Simulation summary

With PBEsol+DMFT, we obtain for FeCo4 in P-3m1 a largest long-lived d-shell local moment in the paramagnetic state of 1.235 μB, a largest instantaneous d-shell magnetic moment of 2.165 μB and a ratio of the quasiparticle effective mass to the band mass of 2.067. Calculations on Ca substituting for Mn in MnFe2Si in Fm-3m (1 in 8) with PBEsol+DMFT yield a largest long-lived d-shell local moment in the paramagnetic state of 2.939 μB and a largest instantaneous d-shell magnetic moment of 3.224 μB. Calculations on an Y2FeC2(001) slab in C2/m (11.3 Å film) with PBEsol+DMFT yield a largest long-lived d-shell local moment in the paramagnetic state of 0.679 μB, a largest instantaneous d-shell magnetic moment of 1.814 μB and a ratio of the quasiparticle effective mass to the band mass of 1.502. With PBEsol+DMFT, we obtain for a Li dopant on an Ag site (Li_Ag) in Co2NiAg in I4/mmm (1 in 9) a largest long-lived d-shell local moment in the paramagnetic state of 1.493 μB and a largest instantaneous d-shell magnetic moment of 1.816 μB. With PBEsol+DMFT, we obtain for a (111) slab of VRu3 (about 9 Å thick, with Zn for the outermost Ru) a largest long-lived d-shell local moment in the paramagnetic state of 0.313 μB, a largest instantaneous d-shell magnetic moment of 1.950 μB and a ratio of the quasiparticle effective mass to the band mass of 1.258. Calculations on an Ag dopant on a Li site (Ag_Li) in Li3LaNb4O12 in Im-3 (1 in 6) with PBEsol+DMFT yield a largest long-lived d-shell local moment in the paramagnetic state of 0.127 μB and a largest instantaneous d-shell magnetic moment of 1.418 μB. Calculations on the (010) surface of CoPS in Pmn21 (4.4 Å film) with PBEsol+DMFT yield a largest long-lived d-shell local moment in the paramagnetic state of 0.224 μB, a largest instantaneous d-shell magnetic moment of 1.395 μB and a ratio of the quasiparticle effective mass to the band mass of 1.395. Calculations on Co4NiCu2 in C2/m with PBEsol+DMFT yield a largest long-lived d-shell local moment in the paramagnetic state of 0.925 μB, a largest instantaneous d-shell magnetic moment of 1.632 μB and a ratio of the quasiparticle effective mass to the band mass of 2.401.